Simulation summary

| crystal | case | functional | remark | result |
|---|---|---|---|---|
| hydroxylated anatase TiO$_2$(001) surface (4.7 terminal OH/nm²) | Ti atom (in Cl3Ti; bonded to 3 Cl, and to 2 O of the surface) of the adsorbed product of the step O-H* + TiCl4 → O-TiCl3* + HCl, surface coverage 0.78 nm⁻² | r2SCAN ΔSCF on r2SCAN+rVV10 geometries | its lab check passed, but had no case like this; the real surface's full reconstruction is left out; the product may have lower forms; less sure for a transition metal in a compound | initial-state part of the Ti 2p3/2 shift (relative to the substrate's own line) -0.40 eV |
| a-In–Ga–Zn–O with cation ratio In:Ga:Zn = 4:1:1 | O atom (neighbours Zn at 1.92 Å (which has 4 O), In at 2.16 Å (6 O), In at 2.17 Å (6 O), In at 2.24 Å (5 O)), defect-free, melt-quenched sample 4, broadened by 1 eV, energy scale aligned to the experimental peak of ZnO | LAK with a full core hole on r2SCAN geometries | not checked against measurements; a learned potential made the glass | peak cross-section of the O K-edge absorption (1st of 3 peaks) 0.99 Mb; peak cross-section of the O K-edge absorption (2nd of 3 peaks) 0.86 Mb; peak cross-section of the O K-edge absorption (3rd of 3 peaks) 0.87 Mb |